Computed values

## PtAu3 (C2/m, no. 12), +1.2% biaxial strain in the (001) plane
HISS+SOC results
density of electronic states g(E) within roughly 0.2 eV on either side of the Fermi level: 0.281 states/eV per atom
average electron speed at the Fermi level: 9.503 10⁵ m/s
elastic strain energy: 1.710 meV per atom
⟨σ∥⟩ (tension positive): 1.496 GPa

## LaPd2Ga (R-3m, no. 166)
DFT (PBEsol) results
density of electronic states g(E) within roughly 0.2 eV on either side of the Fermi level: 0.546 states/eV per atom
average electron speed at the Fermi level: 5.356 10⁵ m/s
VRH shear modulus G: 31.51 GPa
E_VRH: 85.07 GPa
second-order elastic constant C11: 159.8 GPa
second-order elastic constant C12: 79.39 GPa

## Ti2GaC (R3m, no. 160)
DFT (PBEsol) results
density of electronic states g(E) within roughly 0.2 eV on either side of the Fermi level: 0.323 states/eV per atom
average electron speed at the Fermi level: 4.374 10⁵ m/s
VRH shear modulus G: 111.5 GPa
E_VRH: 267.7 GPa
second-order elastic constant C11: 319.0 GPa
second-order elastic constant C12: 76.50 GPa

## Ru2CuAl3 (P3m1, no. 156), on the lattice of Ag2CuAl3
DFT (PBEsol) results
density of electronic states g(E) within roughly 0.2 eV on either side of the Fermi level: 0.644 states/eV per atom
free-carrier plasma energy averaged over all directions: 3.231 eV
intraband plasma energy for polarisation parallel to the basal plane: 3.830 eV
bare c-axis plasma frequency ωp,c: 1.409 eV
product of resistivity and electron mean free path, averaged over directions: 16.02 10⁻¹⁶ Ω m²
ab-plane ρ × λ: 11.71 10⁻¹⁶ Ω m²